We ran r2SCAN on Na2Au2SeS (space group Amm2) and found that its calculated E_gap is 2.2 eV.
When LaAg3(CN)6·3H2O (space group P63/mcm) is calculated with r2SCAN+rVV10, the mean Ag Bader volume is 22.4 Å^3, the mean La Bader volume is 17.7 Å^3, the mean C Bader volume is 12.5 Å^3, the mean O Bader volume is 17.3 Å^3, the mean N Bader volume is 19.3 Å^3 and the mean H Bader volume is 2.0 Å^3.
When CaFe2I8 (calcium iron iodide) (space group C2/m, #12) is calculated with r2SCAN+U+rVV10, the formation energy relative to the convex hull is 84 meV atom⁻¹, the ρ is 4.32 g/cm^3 and the formation energy E_f calculated with spin–orbit coupling (SOC) is -0.645 eV per atom.
We ran r2SCAN on intermetallic HfPtAl2 (space group Cmcm, #63) and found that its C44 is 56.1 GPa, its C55 is 114 GPa and its C66 is 71.6 GPa.
When TlScSb2O8 (space group Cmmm) is calculated with r2SCAN, the calculated smallest direct gap including spin–orbit coupling (SOC) is 1.71 eV.
When Nb6SnTe (niobium tin telluride) (space group Pm-3, #200) is calculated with r2SCAN, the imaginary part of the dielectric constant due to interband transitions at 3 eV is 22 and the imaginary part of the dielectric constant due to interband transitions at 5 eV is 8.8.
We ran r2SCAN on Sc2Mn3RhSi4 (space group P-4m2) and found that its formation energy from the elements is -0.7 eV per atom.
When YAsO4 (yttrium arsenate) (space group P21/c, #14) is calculated with r2SCAN, the mean Y Bader volume is 12.4 Å^3, the mean As Bader volume is 7.4 Å^3 and the mean O Bader volume is 13.6 Å^3.
When iridium-193 Mössbauer spectra of intermetallic Mg16IrAl12 (space group Cm, #8) is calculated with r2SCAN, the Ir isomer shift relative to Ir metal is 0.21 mm/s.
When the 119Sn Mössbauer spectrum of Rb2KSnF6 (space group R-3m) is calculated with r2SCAN, the mean isomer shift δ with respect to CaSnO3 or SnO2 is 2.07 mm/s.
We ran r2SCAN on intermetallic Sr2Ag2Al (space group C2/m, #12) and found that its volume-normalized absorption cross section of a small nanosphere in water (400–700 nm) is 32 μm²/μm³ and its volume-normalized absorption cross section of a small nanosphere in water (700–1350 nm) is 5.6 μm²/μm³.
When intermetallic Ca2Ga (space group P-62m, #189) is calculated with r2SCAN, the shear modulus μ is 17.1 GPa, the Young's modulus of elasticity is 43.4 GPa, the Poisson ratio is 0.27, the ρ is 2.78 g/cm^3, the inverse volume compressibility is 31.4 GPa and the A_U is 1.0.
We ran r2SCAN on intermetallic Ti2PdAuAl2 (space group P-6m2, #187) and found that its imaginary part of the dielectric constant due to interband transitions at 0.5 eV is 33, its imaginary part of the dielectric constant due to interband transitions at 0.75 eV is 33, its imaginary part of the dielectric constant due to interband transitions at 1 eV is 33, its imaginary part of the dielectric constant due to interband transitions at 1.25 eV is 27, its imaginary part of the dielectric constant due to interband transitions at 1.5 eV is 23 and its imaginary part of the dielectric constant due to interband transitions at 2 eV is 20.
We ran r2SCAN on intermetallic Sr2Rh5Sn4 (space group Fmmm, #69) and found that its DOS at E_F is 0.46 per eV per atom.
When Mg5PdAu2In2 (space group P4/mbm) is calculated with r2SCAN, the D(E_F) with spin-orbit interaction is 0.30 per eV per atom.
When CsRbIn2Br8 (cesium rubidium indium bromide) (space group I-4, #82) is calculated with r2SCAN+rVV10, the splitting of the top two valence bands is 0.00 eV.